At the DFT-r2SCAN level, Pd7Ga3 (C2/m, no. 12) shows a density of states within about 0.2 eV of the Fermi energy of 0.280 states/eV per atom.
At the DFT-PBE level, a NiCoAl(110) slab (F-43m, no. 216) (film thickness 5.8 Å) shows a density of states within about 0.2 eV of the Fermi energy of 1.287 states/eV per atom, a spin polarisation near the Fermi level of -65.08 % and a maximum local spin moment of 1.329 Bohr magnetons.
At the rSCAN level, the (11-20) surface of hcp Al (P63/mmc) (21.5 Å film) shows a density of states within about 0.2 eV of the Fermi energy of 0.423 states/eV per atom.
According to AM05, L12 TiCo3 has a density of states within about 0.2 eV of the Fermi energy of 1.318 states/eV per atom, an average vF of 2.271 10⁵ m/s, a spin polarisation near the Fermi level of -45.79 % and a maximum local spin moment of 0.951 Bohr magnetons.
According to DFT-PBEsol, an ordered Hf0.5Ti0.5Si(010) slab (P21/m, no. 11) (film thickness 7.4 Å) has a density of states within about 0.2 eV of the Fermi energy of 0.603 states/eV per atom.
According to PW91, ordered W0.5Mo0.5O2 (Cmmm, no. 65) has a density of states within about 0.2 eV of the Fermi energy of 0.292 states/eV per atom.
At the PBE+D3(BJ) level, a sheet of NbSe2 (niobium diselenide) (P63/mmc, no. 194) (layer count 1) shows a density of states within about 0.2 eV of the Fermi energy of 0.885 states/eV per atom.
According to DFT-r2SCAN, an ordered W0.25Mo0.75(010) slab (Immm, no. 71) (film thickness 8.9 Å) has a density of states within about 0.2 eV of the Fermi energy of 0.807 states/eV per atom.
According to DFT-PBE, a CaF2-type nickel disilicide(111) slab (film thickness 9.3 Å) has a density of states within about 0.2 eV of the Fermi energy of 0.303 states/eV per atom.
According to DFT-PBE, the (010) surface of Sc2Pt3Si2 (Pbam) (8.7 Å film) has a density of states within about 0.2 eV of the Fermi energy of 0.481 states/eV per atom.
According to DFT (LDA), the (110) surface of B2 YIr (Pm-3m) (9.6 Å film) (remark: doubtful) has a density of states within about 0.2 eV of the Fermi energy of 0.529 states/eV per atom.
At the DFT-r2SCAN level, HfTaC2 (R-3m, no. 166) shows a density of states within about 0.2 eV of the Fermi energy of 0.268 states/eV per atom and an average vF of 7.879 10⁵ m/s.
According to r²SCAN+SOC, the (0001) surface plane of Ge (germanium) (P63/mmc, no. 194) (film thickness 5.0 Å) has a density of states within about 0.2 eV of the Fermi energy of 0.284 states/eV per atom.
At the DFT (LDA) level, a sheet of HfTaSe2Te2 (Pm, no. 6) (layer count 1) shows a density of states within about 0.2 eV of the Fermi energy of 0.505 states/eV per atom.
At the DFT-r2SCAN level, the (110) surface of beta-SrSi2 (I41/amd) (7.9 Å film) shows a density of states within about 0.2 eV of the Fermi energy of 0.462 states/eV per atom.
At the DFT-PBEsol level, fluorite-type PtAl2 (Fm-3m) shows a density of states within about 0.2 eV of the Fermi energy of 0.393 states/eV per atom and an average vF of 9.889 10⁵ m/s.